First-principles data

r2SCAN meta-GGA predicts that the LiFeO₃(100) surface (space group Pnna) (film 7.1 angstroms in thickness) (remark: not the ground state) has an IP of 7.06 eV.